DFT results

| Compound | Symmetry | Case | Functional | Remark | net spin moment [Bohr magnetons per atom] |
|---|---|---|---|---|---|
| Co2Ir2Ru | - | (0001)-cut slab, around 10 Å in thickness, indices relative to the ordered structure's axes, outermost Ir exchanged for Rh | BEEF-vdW | - | 0.90 |
| CoRu3Sc4 | I4/mmm | (100)-oriented surface, 4.4 Å thick | r²SCAN+rVV10 | - | 0.31 |
| Ru2Co3 | - | (001) film, about 13 Å thick ({110} on the underlying cubic axes), with Ir for the outermost Ru | v2-sregTM | - | 1.18 |
| Ir2MnNi6 | P-1 | (001)-oriented surface, 5.4 Å thick | r²SCAN+rVV10 | not the ground state | 1.04 |